{"formula": "AuSn2", "sg": "C2/c", "case": "(001) surface, 8.6 Å film", "xc": "DFT-HSE06", "remark": "doubtful: it includes the strain energy of another functional's geometry", "γ_surf [J/m^2]": 0.57}
{"formula": "MgZrGa6", "sg": "P4/mmm", "case": "Hg_Ga center (site 2 of 2), 1-in-24 replacement", "xc": "DFT-PBEsol", "electronic DOS in a window of about ±0.4 eV centered on the Fermi energy [states/eV per atom]": 0.372}
{"formula": "RbPt2Se2S", "sg": "C2/m", "xc": "PET-OMat-S+D3(BJ) (machine-learned potential)", "polycrystalline shear modulus in the Voigt-Reuss-Hill approximation [GPa]": 14.65, "Young's modulus E in the Hill approximation [GPa]": 38.21, "frequency of the highest optical mode at Γ in the computed cell [1/cm]": 332.0, "alloy formation enthalpy from the R-3m parent compounds RbPt2Se3 and RbPt2S3 [meV per atom]": 1.503, "Poisson's ratio (Voigt–Reuss–Hill average)": 0.304, "longitudinal wave speed cL in a polycrystal [km/s]": 2.666}
{"formula": "(010) CdZnO2 surface", "sg": "Pna21", "case": "3.4 Å slab", "xc": "MACE-MPA-0+D3(BJ) (machine-learned potential)", "γ_surf [J/m^2]": 0.90}
{"formula": "K2SrCd2O4", "sg": "C2/m", "xc": "MACE-MPA-0 (machine-learned potential)", "bulk modulus K [GPa]": 43}
{"formula": "Nb3Mo2", "sg": "I4/mmm", "case": "neutral Nb vacancy (14-fold site), 25-atom cell, Mo-rich", "xc": "DFT-r2SCAN", "energy of formation [eV]": 3.93}
{"formula": "(100) La3Zn2Ga surface", "sg": "Cmmm", "case": "5.2 Å slab", "xc": "DFT-HSE06", "electronic DOS in a window of about ±0.2 eV centered on the Fermi energy [states/eV per atom]": 0.722}
{"formula": "RuCrO4", "sg": "Cmmm", "xc": "DFT-HSE06", "remark": "doubtful", "largest atomic spin magnetic moment [Bohr magnetons]": 2.485}
{"formula": "SnSi3C", "sg": "Cm", "xc": "HSEsol", "electronic DOS in a window of about ±0.4 eV centered on the Fermi energy [states/eV per atom]": 0.125}
{"formula": "(010) V2TiMoO8 surface", "sg": "Cmm2", "case": "9.9 Å slab", "xc": "DFT-PBEsol", "net spin moment [Bohr magnetons per atom]": 0.27}
{"formula": "silver tetraiodocadmate", "sg": "I-42m", "xc": "DFT-PBEsol", "calculated bandgap [eV]": 1.66}
{"formula": "LaZnAl", "sg": "Imm2", "case": "(100) surface, 6.9 Å film", "xc": "DFT-HSE06", "remark": "doubtful: it includes the strain energy of another functional's geometry", "γ_surf [J/m^2]": 1.17}
{"formula": "Cu2HgGeSTe3", "sg": "Cm", "xc": "DFT-HSE06", "remark": "doubtful", "calculated Eg (direct) [eV]": 0.479}
{"formula": "Sc6As2SeS", "sg": "Pm", "xc": "SG4", "enthalpy of formation [eV/atom]": -1.30}
{"formula": "(100) SrCl4 surface", "sg": "P-1", "case": "10.2 Å slab", "xc": "DFT-r2SCAN", "γ_surf [J/m^2]": 0.18}
{"formula": "AgIn4", "sg": "I4/mmm", "xc": "DFT-r2SCAN", "unit-cell edge length a [Å]": 3.304, "c [Å]": 21.91, "mass density [g/cm3]": 7.879, "average nearest-neighbor distance [Å]": 3.132, "separation of the closest pair of atoms [Å]": 3.018}
{"formula": "RbAu2PSe4", "sg": "I222", "case": "As_P center, 1-in-4 replacement", "xc": "HSE12s+SOC", "calculated maximum bandgap in the neighbourhood of the Fermi energy [eV]": 1.456, "calculated occupied-unoccupied gap [eV]": 1.456}
{"formula": "In3Ga3AlSb7", "sg": "P1", "case": "Al_i^0 center, 28-atom supercell, referenced to the pure elements", "xc": "r2SCAN+SOC", "remark": "doubtful: it includes the strain energy of another functional's geometry", "energy of formation [eV]": 2.32}
{"formula": "(10-10) BaCoO2 surface", "sg": "P3121", "case": "16.4 Å slab", "xc": "DFT-HSE06", "ionization energy [eV]": 3.95}
{"formula": "Y2Pt3Pd3", "sg": "Pmmm", "case": "Zn_Pt center (site 3 of 3), 1-in-12 replacement", "xc": "DFT-r2SCAN", "electronic DOS in a window of about ±0.4 eV centered on the Fermi energy [states/eV per atom]": 0.479}
{"formula": "ScRhNiZn", "sg": "F-43m", "case": "Fe substituting for Ni, 1 in 8", "xc": "rev-vdW-DF2", "remark": "doubtful: it includes the strain energy of another functional's geometry", "substitutional energy [eV]": 0.84}
{"formula": "ScIn2Ga3N6", "sg": "Cm", "case": "In_Ga^0 center (site 1 of 3), 36-atom supercell, referenced to the pure elements", "xc": "PET-OMat-S (machine-learned potential)", "energy of formation [eV]": 1.11}
{"formula": "Ta3Se12I", "sg": "P4/mnc", "xc": "DFT-r2SCAN", "remark": "doubtful: the cell's symmetry or starting geometry may have kept it from a lower structure", "calculated bandgap [eV]": 0.39}
{"formula": "VCo7", "sg": "P-6m2", "case": "Pt_Co center (site 2 of 3), 1-in-21 replacement", "xc": "PET-OMat-S (machine-learned potential)", "substitutional energy [eV]": -0.33}
{"formula": "ε-titanium(II) oxide", "xc": "DFT-r2SCAN", "electronic DOS in a window of about ±0.4 eV centered on the Fermi energy [states/eV per atom]": 0.168}
{"formula": "SrPb2Te3", "sg": "P-3m1", "case": "(11-20) surface, 4.6 Å film", "xc": "sX-LDA", "remark": "doubtful: it includes the strain energy of another functional's geometry", "γ_surf [J/m^2]": 0.36}
{"formula": "CaCu8As4", "sg": "I4/m", "case": "(101) surface, 3.6 Å film", "xc": "DFT-r2SCAN", "average nearest-neighbor distance [Å]": 2.350, "z_max − z_min of the slab's atomic positions [Å]": 2.994, "separation of the closest pair of atoms [Å]": 2.232}
{"formula": "BaGa2O4", "sg": "Cc", "xc": "DD-r2SCANH", "calculated maximum bandgap in the neighbourhood of the Fermi energy [eV]": 6.320, "calculated occupied-unoccupied gap [eV]": 6.320}
{"formula": "Ti4TaRu3Cu2", "sg": "Cm", "case": "neutral Ti-on-Ru antisite (next to 3 Ta and 5 Ti), 30-atom cell", "xc": "DFT-r2SCAN", "electronic DOS in a window of about ±0.4 eV centered on the Fermi energy [states/eV per atom]": 0.753}
{"formula": "Ca4Ni3Bi8", "sg": "P-4m2", "case": "V_Ni^0 center (site 3 of 3), 30 atoms/cell", "xc": "DFT-PBEsol", "electronic DOS in a window of about ±0.4 eV centered on the Fermi energy [states/eV per atom]": 0.653}
{"formula": "Ca8BiSb5", "sg": "I-4", "case": "neutral Ca interstitial, 28-atom cell", "xc": "r2SCAN+SOC", "electronic DOS in a window of about ±0.4 eV centered on the Fermi energy [states/eV per atom]": 0.371}
{"formula": "monoclinic aluminum orthoniobate", "sg": "C2/m", "case": "La_Nb center, 1-in-6 replacement", "xc": "DFT-r2SCAN", "calculated maximum bandgap in the neighbourhood of the Fermi energy [eV]": 3.518, "calculated occupied-unoccupied gap [eV]": 3.518}